Simulation summary

r2SCAN run on Zn3CoS4 [P-43m, #215], (210) facet finished: surface energy γ = 0.77 J m-2
r2SCAN run on CuRhTe2 [P-3m1, #164], (0001) facet finished: surface energy γ = 0.41 J m-2
r2SCAN run on GdBiFe2O6 [Pmc21, #26], (100) facet (remark: may be polar) finished: surface energy γ = 1.09 J m-2
r2SCAN run on Ti9Sn4O26 [P42/mnm, #136], (001) facet finished: surface energy γ = 1.73 J m-2
r2SCAN run on Cs2Ba3O [Pmmn, #59], (051) facet (remark: perhaps lowered by a distortion) finished: surface energy γ = 0.11 J m-2
r2SCAN run on ScTi3N3 [Cm, #8], (201) facet finished: surface energy γ = 2.06 J m-2
r2SCAN run on Pb4Ta6O19 [I23, #197], (110) facet finished: surface energy γ = 0.85 J m-2
r2SCAN run on HfVN3 [P63/mmc, #194], (20-21) facet finished: surface energy γ = 1.15 J m-2
r2SCAN+rVV10 run on sulvanite-type Cu3TaSe4 [P-43m], (100) surface (remark: may be polar) finished: surface energy γ = 0.78 J m-2
r2SCAN+rVV10 run on Ga4GeN5 [I-4, #82], (130) facet finished: surface energy γ = 1.19 J m-2
r2SCAN run on La2TaNbO2N4 [Pmn21], (010) surface finished: surface energy γ = 1.25 J m-2
r2SCAN run on In2GeS [I-42d, #122], (110) facet finished: surface energy γ = 0.50 J m-2
r2SCAN run on TiNb2Cu [P4/nmm, #129], (110) facet finished: surface energy γ = 2.05 J m-2
r2SCAN run on MgBeTe2 [Pna21, #33], (100) facet finished: surface energy γ = 0.34 J m-2
r2SCAN run on CdSe2 [Pbca], (010) surface finished: surface energy γ = 0.28 J m-2
r2SCAN run on RhIr3O8 [Cmmm], (112) surface finished: surface energy γ = 1.94 J m-2